Calculated properties

1. TiVGe (space group P4/nmm), (001) surface, 21.0 Å film: PBEsol surface energy 2.14 J m⁻²
2. Ti4FeNi (space group Cmmm), (010) surface, 14.3 Å film: EAM (force field) surface energy 1.61 J m⁻²
3. Hf6PdGa2 (space group P-62m), (10-10) surface, 20.2 Å film: r2SCAN+SOC (remark: doubtful: it includes the strain energy of another functional's geometry) surface energy 2.11 J m⁻²
4. Ta2V2CN3 (space group P3m1), (11-20) surface, 4.7 Å film: PBEsol surface energy 1.57 J m⁻²
5. PtPd8Zn2 (space group C2/m), (100) surface, 13.4 Å film: SevenNet-0 (machine-learned potential) surface energy 1.54 J m⁻²
6. Sn2AsTe (space group R3m), (11-20) surface, 4.1 Å film: r²SCAN surface energy 0.26 J m⁻²
7. thenardite-type Cd2SiO4, (001) surface, 8.9 Å film: PBEsol surface energy 0.86 J m⁻²
8. SrIn2I4 (space group C2/m), (100) surface, 6.1 Å film: r2SCAN+SOC surface energy 0.05 J m⁻²
9. Fe3Pt2Ni5 (space group P4/mmm), (110) surface, 3.7 Å film: r²SCAN surface energy 2.22 J m⁻²
10. Zr2AlC (space group R-3m), (11-20) surface, 8.2 Å film: HSEsol (remark: doubtful: it includes the strain energy of another functional's geometry) surface energy 2.44 J m⁻²
11. Pb2Cd2S3Te (space group Cm), (010) surface, 6.1 Å film: PBEsol (remark: doubtful: the cells may differ in a second way, such as a distortion that only some of them made, so their differences needn't come from the stated change) surface energy 0.33 J m⁻²
12. Ti4SnBiN2 (space group P-6m2), (11-20) surface, 4.8 Å film: MACE-MPA-0 (machine-learned potential) surface energy 1.33 J m⁻²